First-principles data

| formula | space group | system | theory | remark | density of electronic states g(E) within roughly 0.2 eV on either side of the Fermi level [states/eV per atom] |
|---|---|---|---|---|---|
| Mg4Ag5Zn | - | (110) film, about 9 Å thick | r²SCAN | doubtful | 0.348 |
| Ru2AlSi | P4/mmm | (110) surface, 6.2 Å film | HSE06 | doubtful | 0.273 |
| Mg4ScSe5 | No. 139 | - | MGGAC | - | 0.228 |
| Sr2InSn(100) surface | No. 11 | 6.2-Å-thick slab | GGA-PBEsol | - | 0.572 |
| LaSnSe | P4/nmm | - | LDA (VWN) | - | 0.505 |
| Zr2ZnIn(100) surface | No. 139 | 6.5-Å-thick slab | r2SCAN+SOC | - | 1.019 |
| MgY5Sc4(110) surface | No. 123 | 9.7-Å-thick slab | r²SCAN | - | 2.033 |
| Mo2CoNi2Si4(11-20) surface | No. 164 | 3.8-Å-thick slab | HSEsol | - | 0.412 |